[r2SCAN meta-GGA] amorphous La₇Ni₆₈Ta₈Y₁₇ alloy (remark: a learned potential made the glass; the density missed its lab check): Young's modulus = 71.869 GPa, mean coordination by solid-angle shells = 11.393, mean bond length by solid-angle shells = 2.765 Å